DFT results

FePS4 (C2/m, No. 12)
functional: r²SCAN+rVV10
V/N: 17.3 Å³ per atom

Ba6MoWO12 (R-3), +1% biaxial strain in the (10-10) plane
functional: PBEsol
elastic strain energy: 1.178 meV/atom
avg. in-plane stress (+ = tension): 1.195 GPa

A15 Mo3Ge (Pm-3n)
functional: PBEsol
remark: doubtful
near-Fermi-level density of states (DOS, window half-width ≈ 0.2 eV): 0.439 states/eV per atom

TaAsTe (P4/nmm, No. 129)
functional: WC
remark: doubtful: it includes the strain energy of another functional's geometry
E_form: -0.12 eV atom⁻¹